Calculated properties

Zn at the Σ5 (310)[001] symmetric tilt grain boundary in bcc W (one solute atom per 0.79 nm²) was studied in r²SCAN (remark: this method missed its lab check), where its solute segregation energy to the lowest-energy site from a substitutional site in bulk W (negative if bound) equals -0.61 eV.